GGA-PBEsol run on MgAg₂GeO₄(100) [I4̄], 10.0 Å film finished: specific surface energy = 0.9 J/m^2
HSE run on antifluorite K₂IrBr₆(111), 5.9 Å film (remark: doubtful: it includes the strain energy of another functional's geometry) finished: specific surface energy = 0.1 J/m^2
GGA-PBEsol run on LiZrPtGa(110) [F4̄3m], 4.4 Å film finished: specific surface energy = 1.7 J/m^2
HSE run on Ti₂IrO₅(001) [C2/m], 9.7 Å film (remark: doubtful: it includes the strain energy of another functional's geometry) finished: specific surface energy = 0.9 J/m^2
MS-B86bl run on YRhPO [P4/nmm], (100) surface, 5.9 Å film (remark: doubtful: it includes the strain energy of another functional's geometry) finished: specific surface energy = 1.2 J/m^2
r2SCAN+SOC run on marcasite-type PtBi₂(010), 10.2 Å film (remark: doubtful: it includes the strain energy of another functional's geometry) finished: specific surface energy = 0.6 J/m^2
SevenNet-0 (machine-learned potential) run on Pd₂Sn₄Sb(0001) [R3̄m], 9.5 Å film finished: specific surface energy = 0.4 J/m^2
r²SCAN run on Ba4SbS2 [Cmcm], (110) surface, 8.9 Å film finished: specific surface energy = 0.5 J/m^2